| formula | symmetry | system | method | result |
|---|---|---|---|---|
| NbW3S5Se3 | No. 156 | Nb_W[0] (site 3 of 3), 36-atom simulation cell | LDA | D(E) averaged from about 0.4 eV below to about 0.4 eV above E_F 0.312 states/eV per atom |
| Nb2MoRu | No. 123 | Ru_Mo[0], 32-atom simulation cell | PBEsol | D(E) averaged from about 0.4 eV below to about 0.4 eV above E_F 0.632 states/eV per atom |
| Y6As5Bi | No. 12 | - | HSE06 | D(E) averaged from about 0.4 eV below to about 0.4 eV above E_F 0.082 states/eV per atom |
| V5Se4 | I4/m | Au substituting for V (12-fold site), 1 in 15 | PBEsol | D(E) averaged from about 0.4 eV below to about 0.4 eV above E_F 0.786 states/eV per atom |
| Nb2MoSi2 | No. 127 | Ta_Mo, site fraction 1/6 | HSE06 | D(E) averaged from about 0.4 eV below to about 0.4 eV above E_F 0.454 states/eV per atom |
| V6PtIn | No. 200 | Pd_Pt, site fraction 1/4 | r2SCAN+D3(BJ)+SOC | D(E) averaged from about 0.4 eV below to about 0.4 eV above E_F 1.180 states/eV per atom |
| D022 TiAl3 | I4/mmm | Mn substituting for Ti, 1 in 9 | HSE06 | D(E) averaged from about 0.4 eV below to about 0.4 eV above E_F 0.339 states/eV per atom; spin polarization near the Fermi level -3.92 %; maximum site-projected spin moment 3.606 μB |
| YHfB4 | No. 164 | Zr_Hf, site fraction 1/9 | r2SCAN+SOC | D(E) averaged from about 0.4 eV below to about 0.4 eV above E_F 0.215 states/eV per atom |
| Sr3Mg4Y | No. 123 | Sr_i[0], 32-atom simulation cell | SCAN | D(E) averaged from about 0.4 eV below to about 0.4 eV above E_F 0.839 states/eV per atom |
| Sc4FeRh3 | No. 139 | - | TM | D(E) averaged from about 0.4 eV below to about 0.4 eV above E_F 0.469 states/eV per atom |
| dititanium trisulfide | No. 148 | P_S, site fraction 1/18 | r2SCAN+SOC | D(E) averaged from about 0.4 eV below to about 0.4 eV above E_F 0.581 states/eV per atom |
| Zr2PdAl3 | No. 166 | Ta_Zr, site fraction 1/8 | PBEsol | D(E) averaged from about 0.4 eV below to about 0.4 eV above E_F 0.845 states/eV per atom |
| La3RhIn3Sn2 | No. 157 | - | r²SCAN | D(E) averaged from about 0.4 eV below to about 0.4 eV above E_F 0.424 states/eV per atom |
| Hf2CS | No. 160 | N_S, 6.25% N substitution | r²SCAN | D(E) averaged from about 0.4 eV below to about 0.4 eV above E_F 0.100 states/eV per atom |
| La2AgSi3 | No. 69 | Ag_Si[0] (site 2 of 2), 24-atom simulation cell | PBEsol | D(E) averaged from about 0.4 eV below to about 0.4 eV above E_F 0.497 states/eV per atom |
| LaAu5Ga2Sn | No. 123 | - | HSE06 | D(E) averaged from about 0.4 eV below to about 0.4 eV above E_F 0.337 states/eV per atom |
| Y6Pd3In22Sn2 | No. 3 | pair arrangement: intermediate | HSE06 | D(E) averaged from about 0.4 eV below to about 0.4 eV above E_F 0.337 states/eV per atom |
| Sr3Pt4Ga7 | No. 2 | Fe_Pt (5-fold site), site fraction 1/8 | r²SCAN | D(E) averaged from about 0.4 eV below to about 0.4 eV above E_F 0.432 states/eV per atom; spin polarization near the Fermi level -5.97 %; net μ_spin per cell 2.605 μB; maximum site-projected spin moment 2.815 μB |
| Ca3Au9Sn2 | C2/m | neutral He interstitial, 28-atom cell | HSE06 | D(E) averaged from about 0.4 eV below to about 0.4 eV above E_F 0.276 states/eV per atom |
| Pd5SnAs2 | No. 71 | - | mBEEF | D(E) averaged from about 0.4 eV below to about 0.4 eV above E_F 0.477 states/eV per atom |
| W3MoGe2Si6 | No. 6 | Vac_Si[0] (next to 4 Ge, 1 Mo, 1 Si and 4 W), 24-atom simulation cell | rev-vdW-DF2 | D(E) averaged from about 0.4 eV below to about 0.4 eV above E_F 0.375 states/eV per atom |
| FePt6Ni5 | No. 65 | - | HSE06 | D(E) averaged from about 0.4 eV below to about 0.4 eV above E_F 0.288 states/eV per atom; spin polarization near the Fermi level -24.54 %; maximum site-projected spin moment 3.691 μB |
| Ba8AuN2 | No. 12 | Sr_Ba (6-fold site), 12.5% Sr substitution | HSEsol | D(E) averaged from about 0.4 eV below to about 0.4 eV above E_F 0.678 states/eV per atom |
| La5Ru2Ga | Fmmm | - | mBEEF | D(E) averaged from about 0.4 eV below to about 0.4 eV above E_F 0.862 states/eV per atom |